First-principles data

We ran DFT (r2SCAN) on the (001) surface of Na4IrO4 (space group I4/m) (9.5 Å film) (remark: doubtful) and found that its VBM depth below vacuum is 3.95 eV. When Pb$_{2}$HfSnO$_{6}$ (space group P4mm, tetragonal) is calculated with DFT (LDA), the theoretical bandgap is 2.35 eV. When the (100) surface of IrPtO4 (space group P-421m) (6.9 Å film) is calculated with DFT-PBEsol, the workfunction is 6.80 eV. We ran PET-OMat-S (machine-learned potential) on a Ga$_\text{Ge}$ center in GeSi$_{4}$ (space group C2/m, monoclinic) (site fraction 1/6) and found that its energy of substitution is 0.44 eV. When an ultrathin sheet of As$_{4}$SeS$_{5}$ is calculated with DFT (LDA), the hole effective mass (harmonic mean over directions) is 0.564 mₑ. We ran WC on a neutral Va$_\text{Si}$ center (next to 2 Si and 6 Zr) in C49 zirconium disilicide (30-site supercell) and found that its density of electronic states g(E) within roughly 0.4 eV on either side of the Fermi level is 0.263 states/eV per atom. We ran mBJ on TiZrO$_{4}$ (space group P4/nbm, tetragonal) and found that its average electron effective mass is 4.09 mₑ. We ran DFT (LDA) on MnZnS$_{2}$ (space group P4/mmm, tetragonal) and found that its net spin moment is 1.01 μB per atom. When a Ni$_\text{Al}$ center (next to 1 As and 3 Sb) in Al$_{2}$AsSb (space group R3m, rhombohedral) (site fraction 1/14) is calculated with DFT-PBEsol, the theoretical HOMO-LUMO energy gap ΔE$_{HL}$ is 0.000 eV. We ran LDA+U on TiGeO$_{4}$(100) (space group Pmn2$_{1}$, orthorhombic) (8.7 Å thick) and found that its VBM depth below vacuum is 6.49 eV. We ran revPBE on a Sb$_\text{Si}$ center (next to 4 Si, 1 Ta and 3 Ti) in Ti$_{3}$TaSi$_{8}$ (space group Amm2, orthorhombic) (12.5% Sb-doped) and found that its density of electronic states g(E) within roughly 0.4 eV on either side of the Fermi level is 0.489 states/eV per atom. When TiVC$_{2}$ (space group P4/mmm, tetragonal) is calculated with DFT-PBEsol (remark: without LO-TO splitting), the highest optical phonon frequency at Γ is 690 1/cm. When Cu4ICl3 (space group P-43m) is calculated with WC (remark: doubtful: it includes the strain energy of another functional's geometry), the mixing energy relative to CuI and CuCl in the F$\bar{4}$3m structure is 17.31 meV/atom. We ran PBE+D3(BJ) on an ultrathin sheet of AuAlSe$_{2}$ (space group Pmn2$_{1}$, orthorhombic) (layer count 3) (remark: doubtful) and found that its VBM depth below vacuum is 5.11 eV. We ran PET-OMat-S (machine-learned potential) on Sn$_{2}$SiGe$_{3}$ (space group Cm, monoclinic) and found that its lowest zone-center optical phonon frequency (negative if imaginary) is 60.58 1/cm. We ran PBE0@PBE on BaCaF$_{4}$(11$\bar{2}$0) (space group R$\bar{3}$m, rhombohedral) (4.1 Å thick) and found that its theoretical bandgap is 8.45 eV.